First-principles data

When the reaction O-H* + GaCl3 → O-GaCl2* + HCl at a full inhibitor layer of (dimethylamino)trimethylsilane (bound by SiMe3(NMe2) + H* → SiC3H9* + C2H7N; 2.5 per nm²) on amorphous HfO2 film surface with an areal OH density of 6.7/nm² (surface cell area 1.19 nm²) is calculated with rev-vdW-DF2//r²SCAN+rVV10 (remark: not checked against measurements; from a constrained structure, not a true saddle; one patch of a glass that a learned potential made; the top may be a constrained point on the way into the layer), the transition-state energy (relative to the separated reactants) is -0.17 eV and the shift of the transition-state energy by the inhibitor (inhibited less uninhibited surface, each at its best site) is 0.74 eV. When tetrakis(ethylmethylamido)hafnium adsorbed on TiN(111) with F adsorbed at full coverage in the would-be N positions of the next layer (surface cell area 0.93 nm²) is calculated with transition-state theory on rev-vdW-DF2//r²SCAN+rVV10 (remark: not checked against measurements; crowded by its periodic images), the Arrhenius activation energy of molecular desorption (250 °C) is 0.73 eV, the log10 of the rate constant of molecular desorption in s⁻¹ (150 °C) is 10.7 and the log10 of the rate constant of molecular desorption in s⁻¹ (250 °C) is 12.4. When the reaction C6H15Si* + H2 → C6H16Si + H* at a full inhibitor layer of butyl(dimethylamino)dimethylsilane (bound by SiMe2(nBu)(NMe2) + H* → SiC6H15* + C2H7N; 2.1 per nm²) on amorphous SiO2 with 4.1 OH per nm² (1.45 nm² cell, gas at 10 Pa) is calculated with transition-state theory on r²SCAN+rVV10 (remark: this method missed its lab check on layers' densities and losses; one patch of a glass that a learned potential made; the slab has a lower form), the Arrhenius activation energy of the reaction from the adsorbed state (250 °C) is 2.52 eV, the log10 of the prefactor of the reaction from the adsorbed state in s⁻¹ (250 °C) is 11.3, the log10 of the rate constant of the reaction from the adsorbed state in s⁻¹ (250 °C) is -13.0, the log10 of the reverse rate constant in s⁻¹ (250 °C) is 0.4 and the log10 of the reaction probability per collision (250 °C) is -27.7. We ran r²SCAN+rVV10 on RuO4 adsorbed on a full inhibitor layer of octylphosphonic acid (bound by OctPO3H2 → PC8H18O3* + ½ H2; 5.7 per nm²) on clean Ru(0001) surface (surface cell area 1.57 nm²) (remark: not checked against measurements; includes a rearrangement of the surface) and found that its molecular adsorption energy (negative if bound) is -0.94 eV. We ran r²SCAN+rVV10 on the reaction HfCp(NMe2)3 → C11H22HfN3* + H* (by C-H scission; HfCp(NMe2)3 = (cyclopentadienyl)tris(dimethylamido)hafnium) at a full inhibitor layer of aniline (bound by aniline → C6H6N* + ½ H2; 2.7 per nm²) on clean W(110) surface (surface cell area 1.48 nm²) and found that its Bader charge of the reacting W atom at the transition state is 0.12 e, its Bader charge of the reacting C atom at the transition state is 0.48 e and its Bader charge of the reacting H atom at the transition state is -0.32 e.